binary-encounter-Bethe (BEB) theory on Hartree-Fock orbitals with an ωB97M-V threshold predicts that gaseous SeHI (name: hydridoiodoselenium) (remark: not checked against measurements) has an electron-impact ionization rate constant (Maxwellian EEDF, T_e = 2 eV) of 5.6e-16 m³/s, an electron-impact ionization rate constant (Maxwellian EEDF, T_e = 3 eV) of 3.8e-15 m³/s, an electron-impact ionization rate constant (Maxwellian EEDF, T_e = 5 eV) of 2.1e-14 m³/s and an electron-impact ionization rate constant (Maxwellian EEDF, T_e = 10 eV) of 8.9e-14 m³/s. r2SCAN+rVV10//rev-vdW-DF2 predicts that RuH adsorbed on the Al-terminated RuAl(100) surface (remark: the same calculation in rev-vdW-DF2 missed its lab check) has a ΔE_form with Ru(s) and H2(g) as reference states of 1.24 eV. r2SCAN on HSE06 geometries gives interstitial Mo in monoclinic HfO2 (space group P21/c) (charge +3, spin 1/2, about C1 symmetry, nucleus: O with 1 Mo at 2.04 Å and 4 Hf at 2.13 to 2.50 Å, 2.04 Å from the atom with the most spin) a ¹⁷O nuclear quadrupole coupling e²Qq/h of -2.90 MHz and a Voronoi atomic spin population ρ of 0.043 electrons. r2SCAN gives H in an interstitial position (H(i)) in tungstenite (WS2) (space group P6_3/mmc) (2H polytype, at the measured lattice, charge 0, Cs symmetry, local vibrational mode: the 3rd highest of 4, a bend or wag of H across its bond to S) a fractional contribution of the defect's hydrogen atom to the kinetic energy of the mode of 0.97 and an angle of the mode eigenvector to the crystallographic c axis at the defect's hydrogen atom of 88 degrees. r2SCAN + Kubo-Greenwood on PBEsol geometries predicts that atomic site-swapping disorder in Pd2Al3 (space group P-3m1) (long-range order parameter 0.00, where 1 is ordered and 0 random, atoms at rest, averaged over directions) (remark: not checked against measurements; the lattice partly rebuilt itself on relaxing; a cell changed shape, which a film might not allow; not fully relaxed) has a residual resistivity ρ_0 of 118 uOhm cm. harmonic transition-state theory on r2SCAN+rVV10//rev-vdW-DF2 gives *IrF6 → *IrF5 + *F on Ir(111) predosed with fluorine to 5.8 atoms nm⁻² (1.03 nm² cell) (remark: the same calculation in rev-vdW-DF2 missed its lab check on clean surfaces' barriers; may be too fast, as any rise to the separated fragments isn't counted) a log10 of the forward rate coefficient in s⁻¹ at 200 °C of 9.0, a log10 of the forward rate coefficient in s⁻¹ at 300 °C of 9.7, a log10 of the forward rate coefficient in s⁻¹ at 400 °C of 10.2 and a log10 of the reactive sticking probability at 300 °C, assuming no blocking by the layer of 0.0. scalar-relativistic ωB97M-V gives the Ni + Tc system (two neutral atoms in free space) (lowest electronic state found, spin-unrestricted) (remark: unlike r2SCAN's) a net number of unpaired electrons at 0.6 Å of 1, a net number of unpaired electrons at 1 Å of 1 and a net number of unpaired electrons at 1.3 Å of 1. HSE06 on r2SCAN geometries gives an In atom (bonded to 5 O; to 6 O without the defect; 2.39 Å from the defect) at an O vacancy holding one H (charge +1; as H on metal; the missing O was bonded to 4 In; nearest metals In at 2.0 Å, In at 2.3 Å, In at 2.4 Å, In at 2.4 Å and In at 3.4 Å) in amorphous multicomponent oxide with In, Ga and Zn cations in a mole ratio of 3:1:2 (remark: such values missed their lab check, which had only other elements; a learned potential made the glass; the structure isn't a minimum in HSE06; includes a lasting rearrangement of the glass) an indium-115 quadrupolar coupling C_Q of -132 MHz. PBEsol predicts that BaIrP (space group P213) (r2SCAN structure) has an average Fermi velocity of 4.08 ×10⁵ m/s. r2SCAN gives an O atom (bonded to 3 Ga; 2.43 Å from the defect) at interstitial H (charge -1; as H on metal; nearest metals Zn at 1.6 Å, Ga at 1.8 Å, Ga at 2.7 Å, Ga at 3.4 Å and Ga at 3.4 Å) in amorphous multicomponent oxide with In, Ga and Zn cations in a mole ratio of 1:4:1 (remark: not checked against measurements; a learned potential made the glass; usually not the lowest form at this charge; without the cell's charged background, about 0.2 eV higher per unit of positive charge; with the core hole its sign may differ) an O 1s binding energy shift in the initial-state approximation, relative to the O mean in the pristine film of -0.55 eV and a change in the atom's initial-state O 1s binding energy on introducing the defect of -0.20 eV. r2SCAN on PBEsol geometries gives a random distribution of silicon vacancies in TiSi2 (space group Fddd) (2.9 per 100 lattice sites, or 4% of the Si sites) an electronic density of states at the Fermi energy, N(E_F) of 0.41 states/(eV atom). transition-state theory with Eckart tunneling on ωB97M-V//ωB97X-D3(BJ) predicts that the gas-phase reaction Ni(tmeda)Cl2 + Si2H6 → NiH(tmeda)Cl + SiH3SiH2Cl (tmeda: tetramethylethylenediamine) (remark: not checked against measurements) has a log10 of the reaction efficiency k/k_coll at 100 °C in the high-pressure limit of -17.2, a log10 of the reaction efficiency k/k_coll at 200 °C in the high-pressure limit of -14.9, a log10 of the reaction efficiency k/k_coll at 300 °C in the high-pressure limit of -13.3 and a log10 of the reaction efficiency k/k_coll at 400 °C in the high-pressure limit of -12.3. PBEsol (partly with r2SCAN force constants) + T-matrix and Boltzmann transport predicts that In-site Zn (Zn(In)) in InAs (charge -1, no free-carrier scattering, 1e20 defects/cm³) (remark: the same calculation in r2SCAN missed its lab check on dopants that give free carriers; the defect's scattering is probably a little low; the change in the bonds probably reaches beyond the atoms calculated; the host's gap nearly or wholly closes in this functional) has a lattice thermal conductivity κ_L at 200 K of 27.3 W/mK, a lattice thermal conductivity κ_L at 400 K of 12.4 W/mK and a lattice thermal conductivity κ_L at 600 K of 7.62 W/mK. r2SCAN predicts that H solute at the Σ13 (320)/[001] symmetrical tilt grain boundary of fcc Cu (one solute atom per 0.69 nm²) (remark: only its sign was checked against measurements) has a ΔW_sep per solute atom (Rice-Wang), as-cleaved solute site, negative for embrittlement of -0.35 eV and a solute-induced change in work of separation, without solute migration to a more stable surface site of -0.08 J m-2. HSE06 predicts that monoclinic (P21/c) Hf0.5Zr0.5O2 with Dy on 12.5% of the cation sites and compensating vacancies on 3.12% of the O sites (stress-free, one quasi-random Hf14Zr14Dy4O62 cell) (remark: not checked against measurements; 4f levels left out) has a theoretical band gap E_g (counting any defect levels) of 5.2 eV. HSE06 + Boltzmann transport with a constant mean free path predicts that LaRh (space group Cmcm) (r2SCAN structure, axes a < c < b) (remark: the same calculation in r2SCAN missed its lab check) has an ordinary low-field Hall coefficient R_H for B ∥ a at 295 K (negative for electrons) of -6.26 ×10⁻¹⁰ m³/C, a 295 K ordinary Hall coeff. (low field, B along b, − for electrons, + for holes) of 12.9 ×10⁻¹⁰ m³/C, a normal Hall coefficient at 295 K in a weak magnetic field parallel to c (negative for n-type conduction) of -23.0 ×10⁻¹⁰ m³/C and an orientationally averaged weak-field ordinary Hall coefficient at 295 K of -5.45 ×10⁻¹⁰ m³/C. r2SCAN on HSE06 geometries predicts that Si on N's site next to interstitial H in β-Si3N4 (space group P63/m) (charge -1, spin 1/2, on the N site with 3 Si at a mean 1.74 Å, about C1 symmetry, nucleus: Si with 4 N at 1.70 to 1.74 Å, 4.05 Å from the atom with the most spin) (remark: this charge is never the stable one; the isotropic part lacks core polarization) has a ²⁹Si isotropic hyperfine coupling constant of -18.6 MHz and an axial spin-dipolar term b of the ²⁹Si A-tensor (A∥ = a_iso + 2b) of -0.87 MHz. HSE06+rVV10 on r2SCAN+rVV10 geometries gives one Pt atom on free-standing monolayer 1T-HfSe2 with one Se vacancy in the upper face (where it lands from above, in a periodic sheet of 47 atoms) an ε_HOMO relative to E_vac on the atom's side of -6.21 eV and an E_LUMO − E_vac (atom side) of -4.72 eV. LAK on r2SCAN geometries predicts that a Zn atom (neighbours O at 2.03, 2.06, 2.11 and 2.12 Å; H at 1.77 Å; nearest metal In at 2.99 Å; 1.77 Å from the defect) at interstitial H (charge -1; as H on metal; nearest metals Zn at 1.8 Å, In at 1.8 Å, In at 2.8 Å, Ga at 2.9 Å and In at 3.0 Å) in amorphous multicomponent oxide with In, Ga and Zn cations in a mole ratio of 4:1:1 (remark: such values missed their lab check; a learned potential made the glass; usually not the lowest form at this charge) has a ⁶⁷Zn C_Q of 18.3 MHz and an electric field gradient asymmetry parameter of 0.47. LC-ωPBE-D3(BJ)/SMD//B3LYP-D4 with no outer waters predicts that the aqueous conversion of [Mn(C2O4)(H2O)4] (octahedral, sextet, ligand bound by 2 carboxyl O) to [Mn(C2O4)(H2O)5] (pentagonal bipyramidal, sextet, ligand bound by 2 carboxyl O) (balanced by liquid water; ligand, in any protonation state: oxalate) (remark: not checked against measurements) has a standard ΔG at 25 °C of 25.6 kJ/mol. B2GP-PLYP-D3(BJ)//ωB97X-D3(BJ) gives the vapor-phase elimination of atomic F from WF2 to give WF (remark: not checked against measurements; a ground state's spin is unsure) a BDE at 0 K of 6.54 eV. PBE0-D3(BJ) predicts that gaseous GeF2 has a total dipole moment of 2.60 D, a HOMO energy level of -9.11 eV, a theoretical HOMO–LUMO gap of 6.49 eV, a zero point energy of 9.6 kJ/mol, a S°(298 K) of 271 J/(mol K) and a strongest IR band position (harmonic) of 658 cm^-1. HISS gives one Cl atom replacing one O atom in amorphous In-Ga-Zn oxide (In:Ga:Zn atomic ratio 3:1:1) (at an O site originally bonded to In at 2.10 Å, In at 2.18 Å, In at 2.23 Å, In at 2.40 Å) (remark: a learned potential made the glass; not checked against measurements; one site in one model) a ΔE for filling V_O with ½Cl2 (q = 0 → +1, E_F = E_CBM, negative if favorable) of -2.53 eV and a ΔE for filling V_O with ½Cl2 (q = +2 → +1, E_F = E_CBM, negative if favorable) of -2.72 eV. ωB97M-V//r2SCAN+rVV10 predicts that the reaction HfCl3* + F* → HfFCl3(g) at the added Hf atom (originally bonded to 6 F) on HfF4(100) slab with one more HfF4 unit (1.52 nm² cell) (remark: not checked against measurements) has an etch product desorption energy of 1.93 eV. r2SCAN with spin–orbit coupling + Boltzmann transport with a constant mean free path predicts that ordered PtCd0.5Zn0.5 (space group P4/mmm) (r2SCAN structure) (remark: the same calculation in r2SCAN missed its lab check) has an apparent carrier conc. n_Hall at 295 K (from magnitude of avg. R_H) of 4.67 ×10²² cm⁻³ and a carrier Hall mobility normalised to a mean free path of 1 nm at 295 K of 1.10 cm2/V·s. rev-vdW-DF2//r2SCAN+rVV10 predicts that SiF2 adsorbed on α-cristobalite SiO2(101) with 2.4 –OSi(CH3)3 and 2.4 –OH per nm² (coverage 0.61 per nm², reacted: SiCH3F2 (with CH3 from the surface, on Si)) (remark: not checked against measurements; one of several forms of this termination; other products may be lower) has an energy change on reactive adsorption of the gas-phase molecule (negative if exothermic) of -1.44 eV. PBEsol predicts that wz-AlN with a cation-site In concentration of 33.3% ((0001) film at -2% biaxial strain, one quasi-random Al32In16N48 cell, single domain) (remark: not checked against measurements) has a piezoelectric coefficient e33 of 0.99 C m⁻², a piezoelectric coefficient e31 of -0.73 C m⁻², a piezoelectric coefficient e15 of -0.52 C m⁻² and an effective e31 of a clamped film of -1.02 C m⁻². harmonic transition-state theory on optB88-vdW//rev-vdW-DF2 predicts that the reaction Ru(C6H6)(chd)* → Ru(chd)* + C6H6* on Ru(0001) precovered with 7.5 O per nm² (1.59 nm² cell, chd: 1,3-cyclohexadiene) (remark: the same calculation in rev-vdW-DF2 missed its lab check on clean surfaces' barriers; DFT didn't follow the whole path; the saddle is mainly another motion than the bond's breaking; may be too fast, as any rise to the separated fragments isn't counted) has a log10 of the forward rate coefficient in s⁻¹ at 200 °C of 1.2, a log10 of the forward rate coefficient in s⁻¹ at 300 °C of 3.1 and a log10 of the forward rate coefficient in s⁻¹ at 400 °C of 4.5. r2SCAN+rVV10//PBE0-D3(BJ) gives the gas-phase reaction cyclo[CH2CH2CH2CH2CH2CH2CHCH] → cyclo[CH2CH2CH2CHCH2CH2CHCH] + H (remark: not checked against measurements) a ΔH_rxn at 298 K of 359.7 kJ/mol. RPBE on r2SCAN geometries gives interstitial Ti in amorphous NbN (relaxed from the largest voids, mean over sites) (remark: not checked against measurements; a learned potential made the glass; the glass settled further at some sites) a heat of solution relative to bulk Ti of -1.13 eV. r2SCAN+rVV10 gives the etch step (*Si)2(*SiH)Si(OH) + H2O(g) → (*Si)(*SiH)Si(OH)2 + *SiH (H2O breaking the Si-Si back bond) on Si(100)-2×1 with the dangling bond of every dimer atom saturated by one H (1.18 nm² cell) (remark: its k-points omit Γ, so the gap may be too wide) a position of the slab's highest filled level prior to reaction, with the vacuum level set to zero of -5.13 eV and a lowest unoccupied level of the slab relative to the vacuum level before reaction of -3.48 eV. RPBE ΔSCF on r2SCAN+rVV10 geometries gives a surface Rh atom (bonded to 9 Rh, and to N of the adsorbate; 0.1 Å above the adsorbate-free surface's top heavy atom) beside intact adsorbed pyridine on clean Rh(111) (coverage 1.01 per nm²) (remark: its lab check passed, but had no case like this) a Rh 3d5/2 BE (vs. E_F, one-point calibration to experiment) of 306.98 eV and a Rh 3d5/2 relative binding energy (substrate line set to zero) of -0.24 eV.